Calculated properties

- NiPdCoRu in Pmmm: PBE average DOS within approximately ±0.2 eV of the Fermi level 1.308 states/eV per atom, mean carrier speed at the Fermi energy 2.563 10⁵ m/s, spin polarisation in the vicinity of the Fermi level -17.36 %, largest local magnetic moment (spin contribution) 1.830 μB
- ordered Ge0.25Si0.75C in R3m, at 5 GPa: GFN1-xTB (tight binding) average DOS within approximately ±0.2 eV of the Fermi level 0.122 states/eV per atom
- VSe (vanadium monoselenide) in P63/mmc, on the lattice of VS: MS2 average DOS within approximately ±0.2 eV of the Fermi level 0.688 states/eV per atom, mean carrier speed at the Fermi energy 3.682 10⁵ m/s
- WGeSi in Cmmm, +2.4% biaxial strain in the (001) plane: PBEsol average DOS within approximately ±0.2 eV of the Fermi level 0.241 states/eV per atom
- Sn2SSe2Te in P3m1, at 8 GPa: LDA average DOS within approximately ±0.2 eV of the Fermi level 0.534 states/eV per atom
- Ni2GeSi in Pmc21, +2.4% biaxial strain in the (001) plane: PBE average DOS within approximately ±0.2 eV of the Fermi level 0.317 states/eV per atom
- GeSn4C in P3m1: r²SCAN average DOS within approximately ±0.2 eV of the Fermi level 0.184 states/eV per atom
- TiSe2, sheet, +2.4% biaxial strain in its plane: PBEsol average DOS within approximately ±0.2 eV of the Fermi level 0.255 states/eV per atom, energy relative to the unstrained structure 7.727 meV per atom, avg. in-plane σ2D (tension > 0) 1.577 N/m
- SnNiPF in P4/mmm, at 8 GPa: PBEsol average DOS within approximately ±0.2 eV of the Fermi level 0.909 states/eV per atom, mean carrier speed at the Fermi energy 2.563 10⁵ m/s, spin polarisation in the vicinity of the Fermi level -76.79 %, largest local magnetic moment (spin contribution) 0.625 μB
- Pt (platinum): RPBE average DOS within approximately ±0.2 eV of the Fermi level 1.966 states/eV per atom, mean carrier speed at the Fermi energy 3.914 10⁵ m/s, shear modulus (VRH average) 54.59 GPa, Hill-averaged Young's modulus 151.8 GPa, elastic constant C11 286.7 GPa, elastic constant C12 203.3 GPa [measured: shear modulus = 63 GPa, Young's modulus = 168 GPa (isotropic), C11 = 346.7 GPa (single crystal, 300 K), C12 = 250.7 GPa (single crystal, 300 K)]
- CuTi in P4/mmm: LDA (remark: doubtful) average DOS within approximately ±0.2 eV of the Fermi level 1.633 states/eV per atom, spin polarisation in the vicinity of the Fermi level -0.15 %
- PtSnSe4 in P-3m1, on the lattice of SnPtS4: LDA average DOS within approximately ±0.2 eV of the Fermi level 0.228 states/eV per atom
- Co3Ir2 in Immm, -1.5% biaxial strain in the (001) plane: PBE average DOS within approximately ±0.2 eV of the Fermi level 1.286 states/eV per atom, spin polarisation in the vicinity of the Fermi level -25.66 %, largest local magnetic moment (spin contribution) 1.631 μB, energy relative to the unstrained structure 8.529 meV per atom, half-trace of the in-plane stress tensor (compression negative) -7.202 GPa
- InAuCu2 in F-43m, at 12 GPa: PBEsol average DOS within approximately ±0.2 eV of the Fermi level 0.249 states/eV per atom, mean carrier speed at the Fermi energy 13.17 10⁵ m/s
- rocksalt zirconium monocarbide, +2.4% biaxial strain in the (110) plane: r²SCAN average DOS within approximately ±0.2 eV of the Fermi level 0.134 states/eV per atom, energy relative to the unstrained structure 23.11 meV per atom, half-trace of the in-plane stress tensor (compression negative) 11.41 GPa
- IrCo2Si6 in P-3m1, at 5 GPa: PBE average DOS within approximately ±0.2 eV of the Fermi level 0.326 states/eV per atom
- zincblende niobium mononitride in F-43m: RPBE average DOS within approximately ±0.2 eV of the Fermi level 0.710 states/eV per atom, mean carrier speed at the Fermi energy 3.718 10⁵ m/s, E − E(WC-type) 406.1 meV per atom
- Zr3HfC2N2 in Cm: LDA average DOS within approximately ±0.2 eV of the Fermi level 0.249 states/eV per atom
- B1 indium(III) nitride, +2.4% biaxial strain in the (001) plane, other dimensions held: PBEsol (remark: doubtful) average DOS within approximately ±0.2 eV of the Fermi level 0.024 states/eV per atom
- InS in P63/mmc, started as NiAs type: PBEsol average DOS within approximately ±0.2 eV of the Fermi level 0.317 states/eV per atom, mean carrier speed at the Fermi energy 7.460 10⁵ m/s
- NbPbSr2O6 in P4/mmm: WC average DOS within approximately ±0.2 eV of the Fermi level 0.085 states/eV per atom, elastic constant C11 282.1 GPa, elastic constant C12 64.30 GPa, elastic constant C13 48.98 GPa, elastic constant C33 242.9 GPa, elastic constant C44 -80.22 GPa
- Co3Au3Sn2 in R-3m: LDA (VWN) average DOS within approximately ±0.2 eV of the Fermi level 1.042 states/eV per atom, spin polarisation in the vicinity of the Fermi level -58.70 %, largest local magnetic moment (spin contribution) 1.667 μB
- HfSi2CGe2 in P3m1: PBE (remark: doubtful: the cells may differ in a second way, such as a distortion that only some of them made, so their differences needn't come from the stated change) average DOS within approximately ±0.2 eV of the Fermi level 0.411 states/eV per atom
- Ni2In-type dicobalt germanide, at 6 GPa: PBE average DOS within approximately ±0.2 eV of the Fermi level 1.060 states/eV per atom
- TaMo2GeSi5 in Cm: PBEsol average DOS within approximately ±0.2 eV of the Fermi level 0.307 states/eV per atom
- WCePb2S6 in P4/mmm: PBE (remark: doubtful) average DOS within approximately ±0.2 eV of the Fermi level 0.665 states/eV per atom, largest local magnetic moment (spin contribution) 0.515 μB
- VHf2Y in Pmm2: PBE average DOS within approximately ±0.2 eV of the Fermi level 1.114 states/eV per atom, mean carrier speed at the Fermi energy 2.205 10⁵ m/s, spin polarisation in the vicinity of the Fermi level 7.64 %, largest local magnetic moment (spin contribution) 1.659 μB
- GaCuAsCl, two-dimensional structure, on the lattice of CuScAsCl: PBE average DOS within approximately ±0.2 eV of the Fermi level 0.659 states/eV per atom
- NbHfSr2O6 in P4/mmm: LDA average DOS within approximately ±0.2 eV of the Fermi level 0.208 states/eV per atom
- C15 Al2Lu, +1.5% biaxial strain in the (001) plane: PW91 average DOS within approximately ±0.2 eV of the Fermi level 0.591 states/eV per atom
- bcc potassium metal: PBEsol average DOS within approximately ±0.2 eV of the Fermi level 0.739 states/eV per atom, mean carrier speed at the Fermi energy 8.279 10⁵ m/s, shear modulus (VRH average) 1.31 GPa, Hill-averaged Young's modulus 3.53 GPa, elastic constant C11 4.23 GPa, elastic constant C12 3.53 GPa [measured: shear modulus = 1.3 GPa (bcc), Young's modulus = 3.53 GPa (bcc, 90 K), C11 = 3.7 GPa (300 K), C12 = 3.15 GPa (bcc, single crystal, 295 K, adiabatic)]
- HfFe2SrO6 in R32, on the lattice of SrAl2HfO6: PBEsol average DOS within approximately ±0.2 eV of the Fermi level 0.430 states/eV per atom, spin polarisation in the vicinity of the Fermi level -66.29 %, largest local magnetic moment (spin contribution) 2.485 μB